Calculated properties

formula, space group, method, result
monoclinic Fe(BF₄)₂, "C2/m, monoclinic", r²SCAN+U+rVV10, energy above the ground-state hull 27 meV atom⁻¹; density 3.06 g/cm³
rhombohedral TlScSe₂, "R3̄m, rhombohedral", r²SCAN and r²SCAN+rVV10, electronic contribution to the dielectric constant 8.95; phonon contribution to the static permittivity 16.8; refractive index 2.99; birefringence δ 0.177; reflectance R (hν < Eg) 0.249; electronic contribution to the polarizability 17.8 Å³ per formula unit